crystal  space group  theory  calculated Eg [eV]
monoclinic NaSr2IrO6  No. 14  DFT-r2SCAN  0.14
tetragonal BaAg2F4  No. 88  DFT-r2SCAN  2.07
orthorhombic CrAsO4  No. 74  DFT-HSE06  4.47
monoclinic Ti3CO3  No. 11  DFT-HSE06  0.00
monoclinic In2SnTe2  No. 12  DFT-HSE06  0.00
tetragonal Ca4H6O  No. 137  DFT-HSE06  4.18
monoclinic Cs3Cu2CdCl9  No. 12  r²SCAN+U+rVV10  0.64
FrLi3S2  C2/m  DFT-r2SCAN  3.39
TlNiRu2O8  C2/m  r²SCAN+U  0.00
monoclinic PbHfBr6  No. 12  DFT-HSE06  3.74
monoclinic C4H16Cl2N2O10  No. 14  r²SCAN+rVV10  6.51
tetragonal RhIrIn2  No. 123  DFT-r2SCAN  0.00
monoclinic Cu11Mg4O15  No. 6  DFT-HSE06  2.95
trigonal LiPtF6  No. 163  DFT-HSE06  1.11
rhombohedral K8HBr3Cl4  No. 166  DFT-HSE06  4.63
monoclinic MgCdSe2  No. 7  r²SCAN+rVV10  1.81
trigonal RbNpVBr6  No. 163  r²SCAN+U+rVV10  1.91
triclinic CsAg2MoCl8  No. 2  DFT-HSE06  0.00
orthorhombic Ba4TiIrO8  No. 65  DFT-HSE06  1.40
K2Bi(CO3)(PO4)  P21/m  DFT-HSE06  5.31
rhombohedral Mg2ZnMoO6  No. 146  DFT-HSE06  3.75
orthorhombic SrC8  No. 70  DFT-HSE06  0.00
triclinic Zn3Mn2Ta6O20  No. 1  DFT-HSE06  3.02
monoclinic Pb4O2SCl2  No. 12  DFT-HSE06  2.33